DFT results

## transition state of the gas-phase protolysis Ti(N(CH3)2)3Cp + HI → Ti(N(CH3)2)2CpI + HN(CH3)2, step 2 of the 2-step singlet mechanism
ωB97X-D3(BJ) results
H-N internuclear distance for the bond formed in going from reactants to products: 1.01 Å
H–N Mayer BO (bond made in the reaction): 0.93